Calculated properties

Formula  Theory  Conduction band lineup (film measured from the substrate) [eV]
Ge(111)/cubic C(111) interface, coincidence cell 2  r2SCAN+rVV10 with HSE06 band edges  -2.93
Pnma Mg2SiO4(010) on P41212 SiO2(001)  r2SCAN+rVV10 with HSE06 band edges  0.770